Calculated properties

Calculations on the reaction (O)2SiH(NMe2)* + H2O → (O)2SiH(OH)* + HNMe2 (co-reactant's ligand exchange; following O-H* + SiH(NMe2)3 → O-SiH(NMe2)2* + HNMe2 and then O-H* + O-SiH(NMe2)2* → (O)2SiH(NMe2)* + HNMe2; the grafted Si is bonded to two O of the surface) on a-SiO2 slab with a surface OH concentration of 4.1 per nm² (lateral cell size 1.45 nm²) with transition-state theory on HSE06-D3(BJ)//r2SCAN+rVV10 with a CCSD(T) cluster correction (remark: r2SCAN+rVV10 missed its lab check on barriers; one patch of a glass that a learned potential made) yield a base-10 log of the elementary-step rate constant, in s⁻¹, from the adsorbed initial state at 300 °C of 5.2 and a base-10 log of the elementary-step rate constant, in s⁻¹, from the adsorbed initial state at 400 °C of 6.2. Calculations on the reaction I* + H* → HI(g) (recombinative desorption) at the two atoms of one dimer (Ge-I and Ge-H) on otherwise Cl-covered Si(001)-2×1 (2.36 nm² cell) with transition-state theory on HSE06-D3(BJ)//r2SCAN+rVV10 (remark: r2SCAN+rVV10 missed its lab check on barriers; the products lie above the transition state) yield a lg(k/s⁻¹) for passage through the transition state at 400 °C of 0.9, a lg(k/s⁻¹) for passage through the transition state at 600 °C of 3.7, a lg(k/s⁻¹) for passage through the transition state at 800 °C of 5.6 and a lg(k/s⁻¹) for passage through the transition state at 1000 °C of 6.8. With transition-state theory on r2SCAN+rVV10, we obtain for the etch step (*N)2(*NH)SiF + HF(g) → (*N)2SiF2···*NH2 (HF adding across the Si-N back bond (to *NH); biaxially strained by -4%) on (0001) surface of β-Si3N4 terminated by NH2 (6.0 nm⁻²) and NH (6.0 nm⁻²) (1.38 nm² slab model) (remark: this method missed its lab check on barriers; a lower path may exist) a log base 10 of the per-second reaction rate constant of the adsorbed species at 25 °C of -17.1, a log base 10 of the per-second reaction rate constant of the adsorbed species at 250 °C of -4.4 and a log base 10 of the per-second reaction rate constant of the adsorbed species at 600 °C of 2.4. With transition-state theory on HSE06-D3(BJ)//r2SCAN+rVV10, we obtain for the reaction GeH3C4H9(g) → GeH2C4H9* + H* (dissociative adsorption; GeH2C4H9 goes to the Si adatom and H to the Si rest atom) at an adatom and the nearest rest atom (bare Si and bare Si) on unpassivated Si(111)-2×2 surface with silicon adatoms (lateral cell area of 1.54 nm²) (remark: r2SCAN+rVV10 missed its lab check on barriers; a barrierless path may exist; a lower path may exist) a log10[k(400 °C)/s⁻¹], starting from the adsorbed state of 6.7, a log10[k(600 °C)/s⁻¹], starting from the adsorbed state of 8.1, a log10[k(800 °C)/s⁻¹], starting from the adsorbed state of 8.9 and a log10[k(1000 °C)/s⁻¹], starting from the adsorbed state of 9.5.